{"compound": "Ni5Sr2KGe5", "space_group": "P4/mmm", "method": "r²SCAN+rVV10", "crystallographic density D_x [g/cm^3]": 5.62, "energy relative to competing phases [meV/atom]": 34, "atomisation energy per atom [eV atom⁻¹]": 4.26, "electronic density of states at the Fermi level N(E_F) [per eV per atom]": 0.59}
{"compound": "AlRuFeV", "space_group": "P4/nmm", "method": "HSE", "computed band gap E_g [eV]": 0.44}